First-principles data

monoclinic CuGe$_{2}$As$_{3}$ (Cc) was studied in PET-MAD-S 1.6 (machine-learned potential), where its cell volume per atom equals 22.1 Å^3/atom. Within DFT-LDA, tetragonal Ca$_{2}$NaRbAsSb (P4mm) is found to have a calculated band gap E$_{g}$ of 0.82 eV. GaAl5Sb3As3 (P3m1) was studied in mBEEF, where its directionally averaged hole effective mass (harmonic mean) equals 0.214 m0. Within hybrid DFT (HSE06), α-silver gallate (R$\bar{3}$m) (uniaxial [11$\bar{2}$0] strain of +2%) is found to have a frequency of the lowest Γ-point optical mode (negative values denote imaginary frequencies) of 81.87 cm-1.